Computed values

DFT-HSE06 run on monoclinic HfO2 (P21/c), interstitial W, charge -3, spin 1/2, about C1 symmetry, nucleus: O with 4 Hf at 2.11 to 2.26 Å, 3.64 Å from the atom with the most spin (remark: this charge is never the stable one) finished: ¹⁷O HFC principal value A_ii (lowest in magnitude) = -7.46 MHz, ¹⁷O principal hyperfine coupling constant (middle by magnitude) = -7.58 MHz, principal component of A(¹⁷O) with the largest absolute value = -15.8 MHz, core-polarization contribution to the ¹⁷O isotropic hyperfine coupling constant = 1.73 MHz
DFT-HSE06 run on alpha-quartz SiO₂ (P3₂21, trigonal), O self-interstitial, charge +1, spin 1/2, about C1 symmetry, nucleus: O with 1 O at 1.31 Å and 1 Si at 1.77 Å, part of the defect, 1.31 Å from the atom with the most spin finished: ¹⁷O HFC principal value A_ii (lowest in magnitude) = 39.4 MHz, ¹⁷O principal hyperfine coupling constant (middle by magnitude) = 42.7 MHz, principal component of A(¹⁷O) with the largest absolute value = -217 MHz, core-polarization contribution to the ¹⁷O isotropic hyperfine coupling constant = 70.3 MHz